Computed values

[GGA-PBEsol] GeSb2Se4 in I-4m2, 8 GPa: a-axis length = 5.463 Å, lattice parameter c = 10.68 Å, density ρ = 6.588 g/cc, avg. NN distance rNN = 2.680 Å, minimum first-shell distance around Sb = 2.730 Å, maximum first-shell bond length around antimony = 2.841 Å
[GGA-PBEsol] Ti4CrMoN6 in C2/m, +3.6% [100] uniaxial strain: D(E) averaged from about 0.4 eV below to about 0.4 eV above EF = 0.464 states/eV per atom, near-EF spin polarization = 6.79 %, maximum local spin moment = 1.881 Bohr magnetons, elastic strain energy = 13.44 meV atom⁻¹, tension-positive uniaxial stress = 12.71 GPa
[PET-MAD-S 1.6 (machine-learned potential)] BeGeAs2 in R3m: softest optical mode frequency at q = 0 (negative if unstable) = 75.01 cm^-1
[HSE06@PBE] InGa5N6 in Cm: calculated bandgap = 2.2 eV
[GGA-PBEsol] L10 VIr in P4/mmm, -0.75% biaxial strain in the (001) plane: D(E) averaged from about 0.2 eV below to about 0.2 eV above EF = 1.069 states/eV per atom, average Fermi velocity = 4.634 10⁵ m/s, elastic strain energy = 1.947 meV atom⁻¹, average of the two in-plane principal stresses (tension taken as positive) = -2.396 GPa
[MACE-MPA-0 (machine-learned potential)] CoAgSi2 in Pmc2_1, (100) plane strained biaxially by -3% (remark: doubtful: it relaxed to a cell whose proportions differ from the given one's by over 8%): elastic strain energy = 8.651 meV atom⁻¹, average of the two in-plane principal stresses (tension taken as positive) = -3.474 GPa
[PET-MAD-S 1.6+D3(BJ) (machine-learned potential)] HTaO3 in R-3 (remark: doubtful: it relaxed to a cell whose proportions differ from the given one's by over 8%): softest optical mode frequency at q = 0 (negative if unstable) = -1482 cm^-1
[DFT-LDA] ZrSnS3Te in P3m1, -1.5% biaxial strain in the (0001) plane: D(E) averaged from about 0.4 eV below to about 0.4 eV above EF = 0.267 states/eV per atom, elastic strain energy = 3.627 meV atom⁻¹, average of the two in-plane principal stresses (tension taken as positive) = -1.685 GPa